{"compound": "(100) Sr2Zr3O8 surface", "space_group": "No. 12", "method": "the study of adsorption in HSE06+D4 (starting from r2SCAN's structures)", "adsorption energy of F by HSE06+D4 [eV]": 1.85}
{"compound": "(100) BaLu2O4 surface", "space_group": "No. 62", "method": "the study of adsorption in HSE06+D4 (starting from r2SCAN's structures)", "adsorption energy of F by HSE06+D4 [eV]": -0.30}
{"compound": "(0001) Ca6Y2O9 surface", "space_group": "No. 164", "method": "the study of adsorption in HSE06+D4 (starting from r2SCAN's structures)", "adsorption energy of F by HSE06+D4 [eV]": 2.28}
{"compound": "(0001) Ba2Be2HfO6 surface", "space_group": "No. 166", "method": "the study of adsorption in HSE06+D4 (starting from r2SCAN's structures)", "adsorption energy of F by HSE06+D4 [eV]": 1.20}
{"compound": "(001) BaGa2ZrO6 surface", "space_group": "No. 2", "method": "the study of adsorption in HSE06+D4 (starting from r2SCAN's structures)", "adsorption energy of F by HSE06+D4 [eV]": 2.25}
{"compound": "(100) magnesium oxide surface", "method": "the study of adsorption in HSE06+D4 (starting from r2SCAN's structures)", "adsorption energy of F by HSE06+D4 [eV]": 1.96}
{"compound": "(10-10) SrBe3O4 surface", "space_group": "No. 190", "method": "the study of adsorption in HSE06+D4 (starting from r2SCAN's structures)", "adsorption energy of F by HSE06+D4 [eV]": 1.36}
{"compound": "(001) BaAl2ZrO6 surface", "space_group": "No. 15", "method": "the study of adsorption in HSE06+D4 (starting from r2SCAN's structures)", "adsorption energy of F by HSE06+D4 [eV]": 2.39}